DFT results

r2SCAN predicts that a single C atom in the nickel vacancy (V_Ni), shifted away from the vacancy centre, in NiSi (Pnma) (MnP type structure, 96-site supercell) has a middle principal value of the elastic dipole tensor of -0.8 eV and a highest principal value of the elastic dipole tensor of 10.6 eV.